compound  space group  system  functional  remark  result
CrTi₃C₂N₂  P4mm, #99  neutral Cr vacancy (VCr), 32-atom cell, chemical potentials of the pure elements  PET-OMat-S (machine-learned potential)  -  defect formation energy 1.67 eV
Ta₂W₅  R3̄m, #166  substitutional Mo on the W site (MoW) (next to 4 Ta and 4 W), 1 in every 20 substituted  DFT-r2SCAN  -  substitutional energy -0.11 eV
CrV₂S₄  P1̄, #2  -  DFT-PBEsol  -  lattice parameter along the a axis 3.167 Å; b lattice parameter 5.763 Å; c-axis lattice parameter 6.290 Å
TiCoGa2  Cmcm  (001) surface, 6.2 Å film  MACE-MPA-0 (machine-learned potential)  -  surface formation energy 1.69 J/m²
NbAu2  Cmcm  (001) surface, 12.0 Å film  rev-vdW-DF2  doubtful: it includes the strain energy of another functional's geometry  surface formation energy 1.32 J/m²
Pd₂Te₃(112̄0) surface  R3̄, #148  10.6 Å thick film  DFT-PBEsol  -  density of electronic states g(E) within roughly 0.2 eV on either side of the Fermi level 0.475 states/eV per atom
BaSrTa2O7  Immm  N substituting for O (site 4 of 5), 1 in 28  DFT-r2SCAN  -  calculated largest E_g near the Fermi energy 1.404 eV; calculated energy of the lowest unoccupied state relative to the highest occupied state 1.404 eV
rhombohedral molybdenum diboride  -  substitutional S on the B site (SB) (site 2 of 2), 1 in every 16 substituted  DFT-PBEsol  -  substitutional energy 5.57 eV
Y₂Ni₂AlGa₃  Cm, #8  -  DFT-r2SCAN  -  cell volume per atom 17.3 A^3/atom
Co2FeAl  Fm-3m  Sn substituting for Al, 1 in 8  PET-OMat-S (machine-learned potential)  -  substitutional energy 1.51 eV
Mo₁₂Co₃Ir  Fm3̄, #202  -  DFT-PBEsol  -  cell volume per atom 14.3 A^3/atom
ordered Sn₀.₂₅Ge₀.₇₅O₂  P2/m, #10  neutral Ge vacancy (VGe) (site 1 of 2), 48-atom cell, chemical potentials of the pure elements  DFT-HSE06  doubtful: it includes the strain energy of another functional's geometry  defect formation energy 13.07 eV